Computed values

According to GFN1-xTB (tight binding), TaWMo2Se8 in Pmm2 has an average DOS within approximately ±0.4 eV of the Fermi level of 0.303 states/eV per atom.